DFT results

| crystal | case | theory | remark | Bader effective charge of the P being attacked [e] | q$_{Bader}$(leaving O) [e] |
|---|---|---|---|---|---|
| PSG with a 1:8 P:Si atomic ratio (modeled as Si$_{32}$P$_{4}$O$_{74}$) | reaction P-O + NH3 → P-NH2 + H-O of one molecule with one P-O bond, at one 1.57 Å bond picked as typical, with the attacked P bonded to 4 O, and the leaving O to 1 P and 1 Si at an angle of 134° to the bond, before the molecule comes | r2SCAN+rVV10 | the glass is a bond-switching model | 3.77 | -1.59 |